## Cl5PbTl3 (space group No. 76)
r²SCAN+rVV10 and r²SCAN results
largest energy harvesting figure of merit e_31,f²/ε: 0.26 GPa

## TeO2 (space group Fdd2)
r2SCAN results
largest energy harvesting figure of merit e_31,f²/ε: 17.5 GPa

## FSe2 (space group No. 1)
r²SCAN+rVV10 and r²SCAN results
largest energy harvesting figure of merit e_31,f²/ε: 1.7 GPa

## InNb3O9 (space group No. 4)
r2SCAN results
largest energy harvesting figure of merit e_31,f²/ε: 4.9 GPa

## F2OTe (space group No. 4)
r²SCAN+rVV10 and r²SCAN results
largest energy harvesting figure of merit e_31,f²/ε: 7.9 GPa